DFT results

* Nb(110) with 7.3 F per nm² on its terrace, etch step *NbO + *F → NbOF(g) (the Nb is an adatom, and takes F from the terrace), 1.23 nm² cell: RPBE//r2SCAN+rVV10 (remark: not checked against measurements; its electronic state is in doubt) reaction energy (to the adsorbed products, before desorption) -0.12 eV, reaction energy (to the adsorbed product in its lowest form found) -0.42 eV
* the reaction AlH2(N(CH3)2)* → AlH2* + N(CH3)2* on Mo(110): optB88-vdW//rev-vdW-DF2 (remark: this method puts whole depositions too far uphill) reaction energy (each species adsorbed separately) -0.02 eV
* dissociation of adsorbed CH2CC into adsorbed CHCC and H on the Al/Rh-terminated RhAl(110) surface: RPBE//rev-vdW-DF2 (remark: not checked against measurements) reaction energy (each species adsorbed separately) 0.51 eV
* reaction Mo(N(CH3)2)3(NH3)* → Mo(N(CH3)2)2(NH3)* + N(CH3)2* on Mo/N-terminated β-Mo2N(001): r2SCAN+rVV10//rev-vdW-DF2 (remark: this method puts whole depositions too far uphill) reaction energy (each species adsorbed separately) -0.91 eV
* dissociation of adsorbed SiCl3F into adsorbed SiCl2F and Cl on the Ni/Si-terminated NiSi(111) surface: r2SCAN+rVV10//rev-vdW-DF2 (remark: not checked against measurements) reaction energy (each species adsorbed separately) -1.57 eV
* reaction Al(CH3CH(CH2)CH3)2* + TiCpCl3* → Al(CH3CH(CH2)CH3)2Cl* + TiCpCl2* on Al-terminated γ-TiAl(110): RPBE//rev-vdW-DF2 (remark: this method puts whole depositions too far uphill; may include the slab's own magnetism) reaction energy (each species adsorbed separately) -0.44 eV
* bare (111) face of copper, reaction MeSO3H → O3SMe* + H* (by O-H scission; MeSO3H = methanesulfonic acid), 0.88 nm² supercell: RPBE//r2SCAN+rVV10 (remark: not checked against measurements) reaction energy (from the separated reactants to the adsorbed products, with the surface annealed) 0.00 eV
* amorphous SiOCN containing 11 atomic percent hydrogen (modeled as Si40O40N18C10H14), reaction Si-N + NH3 → Si-NH2 + H-N of one molecule with one Si-N bond, minimum from a search over such bonds: r2SCAN on r2SCAN+rVV10 geometries (remark: the same calculation in r2SCAN+rVV10 missed its lab check on reaction energies; the glass is a bond-switching model) reaction energy (from the free gas and the empty glass, negative if favourable) -0.83 eV
* the reaction PF2* → PF* + F* on Al/Ir-terminated IrAl(110): r2SCAN+rVV10//rev-vdW-DF2 (remark: not checked against measurements; an adsorbate has partly split) reaction energy (each species adsorbed separately) 0.53 eV
* surface reaction CH3N_ads → CH3_ads + N_ads on single-crystal Ir(111): RPBE//rev-vdW-DF2 (remark: not checked against measurements) reaction energy (each species adsorbed separately) 0.41 eV
* surface reaction SiHF3* → SiHF2* + F* on the Si-terminated IrSi(011) surface (axes b < a < c): r2SCAN+rVV10//rev-vdW-DF2 (remark: not checked against measurements) reaction energy (each species adsorbed separately) -1.77 eV
* otherwise clean Si0.5Ge0.5(001)-2×1, strained to the lattice of Si (−2.0%), reaction PH* → P* + H* (decomposition of an adsorbed fragment; the group's H moves to a surface Ge atom that is bonded to its site) bridging neighbouring atoms of two dimers in one row (Si and Si), 2.36 nm² cell: r2SCAN+rVV10 (remark: not checked against measurements; one random arrangement of the alloy; the reference surface relaxed to a lower form) reaction energy 0.38 eV, reaction energy (to the product, at the best site found) -0.40 eV
* surface reaction RuH2(PF3)_ads → RuH(PF3)_ads + H_ads on single-crystal Ru(0001): RPBE//rev-vdW-DF2 (remark: this method puts whole depositions too far uphill; a bond is so stretched that an adsorbate may be little more than its pieces; a ligand is bound by another atom than usual) reaction energy (each species adsorbed separately) -0.31 eV
* hydroxylated α-Al2O3(0001), with 15.3 bridging OH per nm², reaction O-H* + O-AlEt2* → (O)2AlEt* + C2H6 (later ligand exchange; following O-H* + AlEt3 → O-AlEt2* + C2H6; the grafted Al is bonded to one O and one OH of the surface), 1.37 nm² cell: ωB97M-V//r2SCAN+rVV10 (remark: not checked against measurements) reaction energy (to the separated products) -1.00 eV, reaction energy (to the adsorbed products, before desorption) -1.30 eV, desorption energy of the gaseous product 0.30 eV
* cyclo[C(C)CCHCHCH]* → CCHCHCHCC* on Rh(111): r2SCAN+rVV10//rev-vdW-DF2 (remark: not checked against measurements; the slab's lower magnetic state isn't used) reaction energy (each species adsorbed separately) -0.42 eV
* reaction SiClOC(CH3)(CHC(CH3)(O))* → acac* + SiCl* on Sc/Si-terminated ScSi(010) (axes c < a < b), acac: acetylacetonate: r2SCAN+rVV10//rev-vdW-DF2 (remark: not checked against measurements; the program warned about an electronic state; a bond is so stretched that an adsorbate may be little more than its pieces) reaction energy (each species adsorbed separately) -0.56 eV
* Re(0001) with 1.0×10¹⁴ cm⁻² O adsorbed on the terrace, etch step *ReO + *O → ReO2(g) (the Re is an adatom, and takes O from the terrace), 1.05 nm² surface cell: rev-vdW-DF2//r2SCAN+rVV10 (remark: not checked against measurements) reaction energy (to the adsorbed products, before desorption) 0.31 eV, reaction energy (to the adsorbed product in its lowest form found) -0.20 eV
* amorphous Nb2O5, reaction Nb-O + H2O → Nb-OH + H-O of one molecule with one Nb-O bond, at one 2 Å bond picked as typical, with the attacked Nb bonded to 6 O, and the leaving O to 2 Nb at an angle of 163° to the bond: r2SCAN+rVV10 (remark: this method missed its lab check on reaction energies; a learned potential made the glass; other bonds change too; the search is unsure in glasses with a metal; the attacked bond doesn't fully break) reaction energy (from the free gas and the empty glass, negative if favourable) 0.15 eV
* the reaction Ti(N(CH3)2)* → Ti(CH3NCH2)* + H* on N/Ti-terminated TiN(100): rev-vdW-DF2 (remark: this method puts whole depositions too far uphill) reaction energy (each species adsorbed separately) 0.60 eV
* the reaction Al(CH3)F* → AlF* + CH3* on Al/Co-terminated CoAl(110): optB88-vdW//rev-vdW-DF2 (remark: this method puts whole depositions too far uphill) reaction energy (each species adsorbed separately) -0.14 eV
* the reaction H2* + Cl* → HCl* + H* on Al-terminated Al3Ta(110): r2SCAN+rVV10//rev-vdW-DF2 (remark: not checked against measurements) reaction energy (each species adsorbed separately) 1.48 eV
* dissociation of adsorbed RuCl2(CO)2 into RuCl(CO)2* and Cl* on Al-terminated RuAl(100): rev-vdW-DF2 (remark: this method puts whole depositions too far uphill) reaction energy (each species adsorbed separately) -0.58 eV
* hydroxylated α-cristobalite SiO2(101) with 4.9 single silanols per nm², reaction O-Hf(NEtMe)3* + OH → O-Hf(NEtMe)2(NMeCHMe)* + H2O (hydrogen abstraction by a radical; following O-H* + Hf(NEtMe)4 → O-Hf(NEtMe)3* + HNEtMe; the grafted Hf is bonded to one O and one OH of the surface), 1.63 nm² surface cell: ωB97M-V//r2SCAN+rVV10 (remark: not checked against measurements) reaction energy (from the separated reactants to the separated products) -1.21 eV
* reaction CH2C* → CH2* + C* on Si-terminated hexagonal MoSi2(10-11): r2SCAN+rVV10//rev-vdW-DF2 (remark: not checked against measurements) reaction energy (each species adsorbed separately) -0.14 eV
* surface reaction WHCl5_ads → WCl5_ads + H_ads on single-crystal W(110): optB88-vdW//rev-vdW-DF2 (remark: this method puts whole depositions too far uphill; a pose with a barely broken bond is lower) reaction energy (each species adsorbed separately) -1.24 eV
* clean Si(001)-2×1, strained by +3.0% in its plane, with its top layer of P, reaction 2 P (top layer) → P2(g) + a dimer vacancy (desorption of a group V dimer) at the two atoms of one dimer (bare P and bare P), 2.51 nm² cell: rev-vdW-DF2//r2SCAN+rVV10 (remark: not checked against measurements; for the first to leave a perfect terrace) reaction energy (to the separated products) 5.18 eV
* a-Si3N4 surface bearing 4.3 NH2 groups and 4.3 NH groups per nm², reaction [C5H7O2]* + Hf(NO3)4 → NO3* + [C5H7O2]Hf(NO3)3 at a full inhibitor layer of acetylacetone (enol) (bound by Hacac + NH2* → C5H7O2* + NH3; 3.4 per nm²), 1.16 nm² supercell: optB88-vdW//r2SCAN+rVV10 (remark: not checked against measurements; its edge-sharing tetrahedra may be unusually reactive; one patch of a glass that a learned potential made; the slab has a lower form) reaction energy (from the separated reactants to the adsorbed products) -0.85 eV, reaction energy (from the separated reactants to the separated products) -0.49 eV
* amorphous Ta2O5, reaction Ta-O + NH3 → Ta-NH2 + H-O of one molecule with one Ta-O bond, at one 2.02 Å bond picked as typical, with the attacked Ta bonded to 6 O, and the leaving O to 2 Ta at an angle of 167° to the bond: PBE0-D3(BJ) on r2SCAN+rVV10 geometries (remark: the same calculation in r2SCAN+rVV10 missed its lab check on reaction energies; a learned potential made the glass; other bonds change too; the search is unsure in glasses with a metal; the attacked bond doesn't fully break) reaction energy (from the free gas and the empty glass, negative if favourable) 0.89 eV
* clean silicon (100) surface with p(2×2) ordering of buckled dimers, reaction Ge2H6 → GeH3* + GeH3*, 1.18 nm² supercell: optB88-vdW//r2SCAN+rVV10 (remark: not checked against measurements; other bonds change too) reaction energy (from the separated reactants to the adsorbed products, with the surface annealed) -2.47 eV
* reaction Si2Cl6* → 2 SiCl3* on Si-terminated C49-TiSi2(021) (axes a < c < b): rev-vdW-DF2 (remark: not checked against measurements) reaction energy (each species adsorbed separately) -1.22 eV
* dissociation of adsorbed SiF3I into adsorbed SiF2I and F on the Co/Si-terminated CoSi(100) surface: r2SCAN+rVV10//rev-vdW-DF2 (remark: not checked against measurements; the slab's lower magnetic state isn't used) reaction energy (each species adsorbed separately) -0.96 eV
* amorphous Si2N2O, reaction Si-N + H2O → Si-OH + H-N of one molecule with one Si-N bond, at one 1.75 Å bond picked as typical, with the attacked Si bonded to 4 N, and the leaving N to 3 Si at angles of 90° and 151° to the bond: r2SCAN+rVV10 (remark: this method missed its lab check on reaction energies; a learned potential made the glass) reaction energy (from the free gas and the empty glass, negative if favourable) 0.77 eV